First-principles data

[r2SCAN] KEuSiS4 (P2_1/m): N(E) within ~0.4 eV of EF = 0.421 states/eV per atom, spin polarization P close to the Fermi level = 70.72 %, highest spin moment of any atom = 6.197 Bohr magnetons
[PBEsol] CrCo2Zn2 (I4/mmm), neutral Cr-on-Zn antisite, periodic cell with 25 atoms: N(E) within ~0.4 eV of EF = 0.847 states/eV per atom, spin polarization P close to the Fermi level = 6.22 %, net μ_spin per cell = 2.714 Bohr magnetons, highest spin moment of any atom = 2.288 Bohr magnetons
[PBEsol] Ca2Cu4PtGe3 (P-4m2), neutral Ge vacancy (4-fold site), 30-atom cell: N(E) within ~0.4 eV of EF = 0.409 states/eV per atom
[LDA] RuCo5Cu2 (P-6m2): N(E) within ~0.4 eV of EF = 1.128 states/eV per atom, spin polarization P close to the Fermi level = -22.88 %, highest spin moment of any atom = 1.517 Bohr magnetons
[LDA] Y2AlCo3 (R-3m): N(E) within ~0.4 eV of EF = 1.148 states/eV per atom
[r2SCAN] MgScCu2Ga2 (P-3m1), neutral Ga-on-Sc antisite, 36-atom cell: N(E) within ~0.4 eV of EF = 0.349 states/eV per atom
[HSE06] YNi4Zn8 (C2/m), Pd dopant on a Ni site, 1-in-8 replacement: N(E) within ~0.4 eV of EF = 0.385 states/eV per atom
[r²SCAN+rVV10] SrCoRuGe2 (I-4m2), Ir substituting for Co, 1 in 5: N(E) within ~0.4 eV of EF = 0.471 states/eV per atom
[HSE06] Sr4Ni4Sn2Si3Ge3 (Cm): N(E) within ~0.4 eV of EF = 0.337 states/eV per atom
[HSE06] MgTi2Rh3 (P4/mmm), Pd substituting for Rh (next to 4 Mg, 6 Rh and 4 Ti), 1 in 12: N(E) within ~0.4 eV of EF = 0.533 states/eV per atom
[MGGAC] Hf3InN (Cmcm): N(E) within ~0.4 eV of EF = 0.462 states/eV per atom
[PBEsol] Sc4Sb2AsTe (P2/m), Ti dopant on a Sc site (next to 2 As, 3 Sb and 1 Te), 1-in-16 replacement: N(E) within ~0.4 eV of EF = 0.400 states/eV per atom, spin polarization P close to the Fermi level = 3.80 %, net μ_spin per cell = 0.473 Bohr magnetons, highest spin moment of any atom = 0.328 Bohr magnetons
[PBEsol] Y3Cu4Si2 (C2/m), neutral Y vacancy (site 2 of 2), periodic cell with 27 atoms: N(E) within ~0.4 eV of EF = 0.568 states/eV per atom
[HSE06+D3(BJ)] Hf2ZrSn2Se10 (P-1), neutral Se vacancy (next to 1 Sn and 2 Zr), periodic cell with 30 atoms: N(E) within ~0.4 eV of EF = 0.148 states/eV per atom
[HSE06] Zr3NbO (R-3m): N(E) within ~0.4 eV of EF = 0.527 states/eV per atom
[HSE06] CoPt2Al4 (R-3m), neutral Al-on-Pt antisite, periodic cell with 28 atoms: N(E) within ~0.4 eV of EF = 0.241 states/eV per atom